First-principles data

Within r²SCAN, a Ga atom (bonded to 4 O; to 5 O without the defect; 2.31 Å from the defect) at an O vacancy holding one H (charge -1; as H on metal; the missing O was bonded to 1 In, 1 Ga and 1 Zn; nearest metals Zn at 1.6 Å, In at 2.0 Å, Ga at 2.5 Å, Zn at 3.1 Å and Zn at 3.5 Å) in amorphous phase of InGaZnO$_4$ (270 K/ps quench) (remark: such values missed their lab check; a learned potential made the glass; it may ionize in a larger cell; metals trap two of the electrons, and in HSE06 such forms are almost never as stable as charge +1; includes a lasting rearrangement of the glass) is found to have a ⁷¹Ga quadrupole coupling C_Q (eQV_zz/h) of 25.8 MHz and an asymmetry parameter η of the electric field gradient tensor of 0.53.